ScRhInAl4 in P4/mmm was studied in DFT (r2SCAN), where its absorption of a small sphere in water (400 to 700 nm) equals 14 μm²/μm³ and its absorption of a small sphere in water (700 to 1350 nm) equals 6.4 μm²/μm³.
Within DFT (r2SCAN), PtAg2Au in C2/m is found to have an interband ε2 (0.5 eV) of 30, an interband ε2 (0.75 eV) of 17, an interband ε2 (1 eV) of 12, an interband ε2 (1.25 eV) of 14, an interband ε2 (1.5 eV) of 18 and an interband ε2 (2 eV) of 13.
Within DFT (r2SCAN), SrNi2RuGa4 in R-3m is found to have an interband ε2 (0.5 eV) of 26, an interband ε2 (0.75 eV) of 30, an interband ε2 (1 eV) of 14, an interband ε2 (1.25 eV) of 21, an interband ε2 (1.5 eV) of 25 and an interband ε2 (2 eV) of 16.
Within DFT (r2SCAN), CuAu6Zn in P4/mmm is found to have a mean Bader basin volume (Cu) of 11.6 Å³, a mean Bader basin volume (Au) of 18.0 Å³ and a mean Bader basin volume (Zn) of 11.4 Å³.
Within DFT (r2SCAN), C15 LaOs2 in Fd-3m is found to have a wavelength (dip in reflectance) of 450 nm and a reflectance (dip in reflectance) of 57 %.
Tl2OsBr2Cl4 in C2/m was studied in r2SCAN+rVV10, where its energy above hull equals 3 meV/atom, its cohesive energy equals 3.26 eV/atom, its density equals 6.22 g/cm³ and its formation energy with spin-orbit coupling equals -0.835 eV/atom.
Within DFT (r2SCAN), calcium ferrite-type CaAl2O4 in Pnma is found to have a hole mass (along a) of 1.0 m_e, a hole mass (along b) of 5.9 m_e and a hole mass (along c) of 6.4 m_e.
Within r2SCAN+U, Fr3Ni2O4 in P21/m is found to have a formation energy of -1.19 eV/atom.